{"compound": "gas-phase dissociative ionization e⁻ + NHMe → CH2=NH⁺ + H + 2 e⁻", "system": "parent molecule: methylaminyl radical", "method": "CCSD(T)//ωB97X-D3(BJ)", "remark": "not checked against measurements", "thermochemical onset at 0 K [eV]": 11.18}
{"compound": "monoclinic (P21/c) Hf0.25Zr0.75O2 with uncompensated vacancies on 1.56% of the O sites", "system": "stress-free, one quasi-random Zr24Hf8O63 cell", "method": "r2SCAN+rVV10", "monoclinic angle β [degrees]": 99.1, "volume/cation [Å3]": 34.75}